DFT results

Zr$_6$C$_5$ (C2/m); r2SCAN; elastic constant (C11): 379 GPa; elastic constant (C12): 88.6 GPa; elastic constant (C13): 96.7 GPa; elastic constant (C22): 390 GPa; elastic constant (C23): 96.3 GPa; elastic constant (C33): 393 GPa
Np$_2$AsSe (P4/mmm); r2SCAN; nearest neighbours (Np–As): 2.96 Å; nearest neighbours (Np–Se): 2.96 Å
NbNi$_2$Te$_3$ (P2$_1$/m); r2SCAN+rVV10; formation energy: -0.42 eV per atom
Ti$_6$AuGa$_5$ (Immm); r2SCAN; volume: 15.7 Å³ per atom
Ag6Au5Sb (Immm); r2SCAN; reflectance (450 nm): 66 %; reflectance (550 nm): 75 %; reflectance (633 nm): 77 %; reflectance (650 nm): 77 %
KAlPo$_2$ (I4/mcm); r2SCAN+rVV10; electron density of states mass: 0.31 m_e; effective density of conduction states at 300 K: 4.3e+18 per cm³; distance to the next conduction band: 1.54 eV; hole mass: 0.59 m_e; hole density of states mass: 1.8 m_e; effective density of valence states at 300 K: 5.9e+19 per cm³
C$_{11}$H$_{15}$Cl$_2$NO$_6$ (P-1); r2SCAN+rVV10; mean Bader basin volume (C): 7.6 Å³; mean Bader basin volume (H): 5.1 Å³; mean Bader basin volume (O): 15.2 Å³; mean Bader basin volume (N): 9.9 Å³; mean Bader basin volume (Cl): 27.9 Å³
Mg$_3$WO$_6$ (Pa-3); r2SCAN; distance to the next valence band: 0.00 eV
Y$_2$Rh$_3$Pt (R-3m); r2SCAN; field gradient Vzz (Y): -0.12 ×10²¹ V/m²; field gradient's asymmetry (Y): 0.00; field gradient Vzz (Rh): -6.88 ×10²¹ V/m²; field gradient's asymmetry (Rh): 0.14
K$_4$RaU$_3$O$_{12}$ (R-3m); r2SCAN; field gradient Vzz (Ra): 4.67 ×10²¹ V/m²; field gradient's asymmetry (Ra): 0.00; field gradient Vzz (U): 55.8 ×10²¹ V/m²; field gradient's asymmetry (U): 0.19
Sc$_2$ZrAuN (P4/mmm); r2SCAN; electrons per atom (filled shells, Sc 3d): 1.8; band centre from the Fermi level (filled shells, Sc 3d): -2.05 eV; electrons per atom (filled shells, Zr 4d): 2.9; band centre from the Fermi level (filled shells, Zr 4d): -2.09 eV; electrons per atom (filled shells, Au 5d): 9.5; band centre from the Fermi level (filled shells, Au 5d): -4.59 eV
NiCoO$_3$ (P-1); r2SCAN+U; electron mass (at 7° from b): 2.8 m_e; electron mass (at 17° from [10−1]): 5.5 m_e; electron mass (at 9° from [111]): 12 m_e
Mg4Al3 (P6/mmm); r2SCAN; resistivity times mean free path along worst axis: 9.94 ×10⁻¹⁶ Ω m²
MgZn2-type CaCd$_2$; r2SCAN; elastic constant (C11): 85.1 GPa; elastic constant (C12): 28.7 GPa; elastic constant (C13): 24.6 GPa; elastic constant (C33): 93.6 GPa; elastic constant (C44): 24.9 GPa
In3SbS2 (Pmn21); r2SCAN+rVV10; mean Bader basin volume (In): 20.9 Å³; mean Bader basin volume (Sb): 31.1 Å³; mean Bader basin volume (S): 26.7 Å³
La$_2$WN$_4$ (Fddd); r2SCAN; mean Bader charge (La): 1.98 e; mean Bader charge (W): 2.37 e; mean Bader charge (N): -1.58 e